Calculated properties

We ran r2SCAN on LaSe₂F (space group #74) and found that its plasma frequency is 4.10 eV, its rms Fermi velocity is 12.1 ×10⁵ m/s, its resistivity times mean free path is 35.7 ×10⁻¹⁶ Ω m², its lowest plasma frequency is 0.26 eV, its highest plasma frequency is 5.59 eV and its resistivity times mean free path along best axis is 20.5 ×10⁻¹⁶ Ω m².